an isolated slab with 16 metal-atom layers built from bulk P42/nmc ZrO<sub>2</sub> in the (112) orientation (indices in the a, b, c = 3.6, 3.6, 5.2 Å setting, adsorbate-free) was studied in r2SCAN+rVV10 (remark: not checked against measurements; the k-mesh can miss a band edge), where its ionisation potential averaged over the two faces equals 6.33 eV, its depth of the conduction band minimum below the vacuum level, averaged over both faces equals 2.42 eV and its calculated energy gap (counting any surface states) equals 3.91 eV.
Within rev-vdW-DF2, RhCp(CO)2 adsorbed on Rh(111) precovered with 5.1 H per nm² (slab cell with a surface area of 1.57 nm²) (remark: this method missed its lab check on clean surfaces; it may split as it lands) is found to have a change in adsorbate binding energy from the clean surface (positive = weakened, negative = strengthened) of 0.05 eV.
P on the Si site in 4H-SiC (4H, Si(k) site, q = +1, defect concentration 1×10²⁰ cm⁻³, free-carrier scattering neglected, directionally averaged) was studied in PBEsol (partly with r2SCAN force constants) + T-matrix and Boltzmann transport (remark: the same calculation in r2SCAN missed its lab check on dopants that give free carriers), where its κ<sub>L</sub> (300 K, defect mass perturbation only) equals 421 W m⁻¹ K⁻¹.
An O atom (neighbours Ga at 1.82 Å (which has 4 O), Zn at 2.09 Å (5 O), In at 2.15 Å (4 O); 3.84 Å from the defect) at interstitial H (charge -1; as H on metal; nearest metals In at 1.9 Å, In at 2.1 Å, Ga at 3.1 Å, Zn at 3.3 Å and Zn at 3.5 Å) in low-density a-InGaZnO<sub>4</sub> (ρ = 5.24 g/cm³) was studied in r²SCAN (remark: such values missed their lab check; a learned potential made the glass; usually not the lowest form at this charge), where its ¹⁷O quadrupole coupling constant (C_Q) equals 3.89 MHz and its EFG asymmetry parameter η equals 0.74.